First-principles data

Calculations on LaIr2B2C [I4/mmm, no. 139] (r2SCAN-optimized geometry) with r²SCAN yield a ballistic conductance per unit area across the (001) plane of 0.473 ×10¹⁵ S/m², a ballistic conductance per unit area across the (100) plane of 0.646 ×10¹⁵ S/m², a ballistic conductance per unit area across the (110) plane of 0.633 ×10¹⁵ S/m², a ballistic conductance per unit area across the (101) plane of 0.624 ×10¹⁵ S/m² and a ballistic conductance per unit area across the (111) plane of 0.625 ×10¹⁵ S/m².